Computed values

CaB$_{2}$C$_{6}$ (Amm2); r²SCAN+rVV10; G 84 GPa; tensile modulus 212 GPa
Tl$_{3}$KSe$_{2}$ (C2/m); r²SCAN+rVV10; G 5 GPa; tensile modulus 15 GPa
GaBi$_{8}$Y$_{7}$Ca$_{8}$Se$_{32}$ (Cm); r2SCAN; G 25 GPa; tensile modulus 62 GPa
Hf$_{4}$CaN$_{5}$ (R$\bar{3}$m); r2SCAN; G 158 GPa; tensile modulus 387 GPa